When a (310) slab of perovskite Ti3AlC is calculated with DFT (r2SCAN), the surface energy γ is 2.51 J/m2. We ran hybrid DFT (HSE06) on LiHoW2O8 (space group P2/c) (remark: 4f levels left out) and found that its calculated band gap Eg is 5.08 eV. When AgMg2AlTe4 (space group I-42m, no. 121) is calculated with r2SCAN+rVV10, the atomic volume is 31.8 A^3/atom. When Fe3Al2Si4 (space group Cmcm) is calculated with PBEsol+DMFT at 600 K with a fixed double counting, the DMFT magnetic-ion character of the band-edge states (lesser of the two edge values, 0 if there is no gap or a broad band defines it) is 0.00 %. We ran r2SCAN+rVV10 on Rb3HTe (space group Pm-3m, no. 221) and found that its mass per unit volume is 3.75 g/cm³, its ΔE vs. competing phases is -31 meV atom⁻¹ and its cohesive energy per atom is 2.33 eV atom⁻¹. When RaCaFe4O7 (space group Cc, no. 9) is calculated with r2SCAN+U, the modulus of rigidity is 34 GPa and the elastic modulus (E) is 91 GPa. When Sr2(O2)F2 (space group C2/m, no. 12) is calculated with a learned potential, harmonic, on a structure that the potential relaxed and DFT didn't, the MLIP-predicted lowest ω_opt(Γ) (< 0 if imaginary) is 96 cm-1, the ML-potential frequency of the top Gamma-point phonon excluding the LO shift is 848 cm-1, the lowest cell-doubling zone-boundary phonon frequency (MLIP, imaginary modes shown as negative) is 64 cm-1, the imaginary soft-mode frequency from an ML potential (most negative value, 0 if none) is 0 cm-1, the maximum phonon frequency (machine-learning potential) is 852 cm-1 and the average vibrational frequency calculated with a machine-learned force field is 259 cm-1. When ZrSn2O6 (space group P-31m, no. 162) is calculated with DFT (r2SCAN), the formation energy per atom is -2.39 eV atom⁻¹. When the (001) surface of B8O (space group Cm) is calculated with DFT (r2SCAN) (remark: may be polar), the surface energy γ is 2.64 J/m2. We ran DFT (r2SCAN) on Cu2Al6O5(BO3)4 (space group Cm, no. 8) and found that its net magnetic moment μ is 0.00 μ_B/atom. When Li7TaO6 (space group P1, no. 1) is calculated with DFT (r2SCAN), the mass per unit volume is 4.33 g/cm³, the ΔE vs. competing phases is 15 meV atom⁻¹ and the cohesive energy per atom is 4.97 eV atom⁻¹. When KMgBr3 (space group P6_3/mmc, no. 194) is calculated with r2SCAN+rVV10, the formation energy per atom is -1.80 eV atom⁻¹.